Calculated properties

Q: What does r²SCAN+rVV10 give for rhombohedral Cd1 Pb1 Se2 in R-3m (remark: the crystal is unstable)?
A: The energy released on O₂ uptake is 3.08 eV per molecule.